Calculated properties

Crystal	Symmetry	Functional	Result
C4H2BN	R3m	HSE06 hybrid DFT	calculated band gap 3.80 eV
BaBAsO5	P3221	r2SCAN meta-GGA	calculated band gap 4.49 eV
rubidium lead lanthanum fluoride RbPbLaF6	Imm2	r2SCAN+U	bulk modulus 62 GPa
magnesium zinc oxide Mg3ZnO4	P4/mmm	r2SCAN meta-GGA	bulk modulus 173 GPa